When SrMgSbF (space group P4/nmm) is calculated with DFT (r2SCAN), the valence-band hole effective mass within the ab plane is 0.36 m_e.
We ran hybrid DFT (HSE06) on La5SbP4 (space group C2/m) and found that its calculated band gap with SOC is 0.00 eV.
When Ba4AsSe3 (space group Pm-3m) is calculated with r2SCAN+rVV10, the C11 is 87.2 GPa, the C12 is 15.0 GPa and the C44 is 13.8 GPa.
We ran DFT (r2SCAN) on LiEu3O4 (space group Pnma) and found that its absorption cross section per particle volume (C_abs/V) for a small sphere immersed in water, 400 to 700 nm is 6.9 μm²/μm³ and its absorption cross section per particle volume (C_abs/V) for a small sphere immersed in water, 700 to 1350 nm is 3.7 μm²/μm³.
We ran DFT (r2SCAN) on K2Ag2GeS4 (space group Fddd) and found that its C44 is 11.5 GPa, its C55 is 17.4 GPa and its C66 is 6.5 GPa.
We ran r2SCAN+U on Co2GeF8 (space group P-1) and found that its Co 3d orbital occupancy per atom is 7.1, its occupied Co 3d band center relative to the valence band maximum is -2.13 eV, its Ge 4s orbital occupancy per atom is 0.5, its occupied Ge 4s band center relative to the valence band maximum is -9.12 eV, its Ge 4p orbital occupancy per atom is 0.7 and its occupied Ge 4p band center relative to the valence band maximum is -6.24 eV.
When Ra5SiI5 (space group C2/m) is calculated with r2SCAN+rVV10, the mean Ra Bader volume is 36.7 Å3, the mean Si Bader volume is 58.1 Å3 and the mean I Bader volume is 58.6 Å3.
We ran DFT (r2SCAN) on Sc5Sb2As (space group Pnma) and found that its density of states at the Fermi level is 0.73 per eV per atom.